We ran r²SCAN+D3(BJ)-ATM on the (100) surface of Pd4Au5 in I4/mmm (8.5 Å film) and found that its work function is 4.96 eV.
We ran DFT-PBEsol on the (10-10) surface of Sc3AgAl3Ge2 in P-62m (11.7 Å film) and found that its work function is 3.38 eV.
When the (110) surface of ZrPd2In in P4/mmm (9.6 Å film) is calculated with vdW-DF3-opt2, the work function is 4.29 eV.
We ran HSE12s on the (11-20) face of Hf2CBi in P6_3/mmc, hexagonal (8.5 Å film) and found that its work function is 4.14 eV.
We ran HISS on the (10-10) face of Pt2Co in P-62m, hexagonal (18.9 Å film) (remark: doubtful) and found that its work function is 5.05 eV.
When the (110) face of CuRu4Zr5 in P4/mmm, tetragonal (9.1 Å film) is calculated with r²SCAN+SOC, the work function is 4.20 eV.
When the (110) surface of Zr3ZnO in Cmcm (6.5 Å film) is calculated with DFT-PBEsol, the work function is 3.54 eV.
We ran DFT-r2SCAN on the (110) surface of MnIr4 in I4/m (4.2 Å film) (remark: not the ground state) and found that its work function is 5.00 eV.
When a (11-20) film of SrPdSb (about 9 Å thick (on the ordered crystal's own axes), with P for the outermost Sb) is calculated with DFT-HSE06, the work function is 3.43 eV.
We ran DFT-r2SCAN on the (010) face of RhAsTe in P2_1/c, monoclinic (9.3 Å film) and found that its work function is 4.84 eV.
When the (10-10) face of Cu2AuY3Mg3 in P-62m, hexagonal (6.4 Å film) is calculated with v2-sregTM, the work function is 3.08 eV.
When the (100) face of Pd2YGe2 in I4/mmm, tetragonal (4.2 Å film) is calculated with DFT-HSE06, the work function is 4.45 eV.